Simulation summary

Calculations on monoclinic chromium monosulfide with DFT-HSE06 yield a calculated energy band gap of 1.60 eV. With DFT-HSE06, we obtain for Cs2LiGaF6 (P-3m1) a calculated energy band gap of 8.97 eV. With DFT-HSE06, we obtain for orthorhombic Ir2Se2BrCl (Pmc2_1, No. 26) a calculated energy band gap of 2.41 eV. Calculations on monoclinic Li3(BF4)F2 (C2, No. 5) with DFT-HSE06 yield a calculated energy band gap of 9.26 eV. Calculations on orthorhombic CrB3O6 (Ibam, No. 72) with DFT-PBE yield a calculated energy band gap of 2.06 eV. With DFT-HSE06, we obtain for triclinic RbAu2Br7 (P1, No. 1) a calculated energy band gap of 1.45 eV. With DFT-HSE06, we obtain for triclinic NiVO3 (P-1, No. 2) a calculated energy band gap of 2.68 eV. With an optimally tuned hybrid, we obtain for rhombohedral Al2SiCN2 (R3m, No. 160) a calculated energy band gap of 3.63 eV. Calculations on monoclinic Be2MnO3 (Cc, No. 9) with DFT-HSE06 yield a calculated energy band gap of 4.59 eV. Calculations on tetragonal CsBa2Cl5 (I4/mcm, No. 140) with DFT-HSE06 yield a calculated energy band gap of 6.24 eV. With HSEsol, we obtain for triclinic LiNbI2Br4 (P1, No. 1) a calculated energy band gap of 1.67 eV. Calculations on KTl2ScF6 (I4/m) with DFT-HSE06 yield a calculated energy band gap of 5.51 eV. With DD-r2SCANH with spin-orbit coupling, we obtain for AgBr (P42/mmc) a calculated energy band gap of 2.44 eV. When AgBr (rock-salt, Fm-3m) is measured, the band gap is 2.7 eV. With DFT-r2SCAN, we obtain for monoclinic Cu2Fe4S7 (C2, No. 5) a calculated energy band gap of 0.61 eV. Calculations on monoclinic RuPS (P2_1/c, No. 14) with DFT-HSE06 yield a calculated energy band gap of 1.25 eV. Calculations on rhombohedral Rb3Sb7 (R3m, No. 160) with DFT-HSE06 yield a calculated energy band gap of 1.08 eV.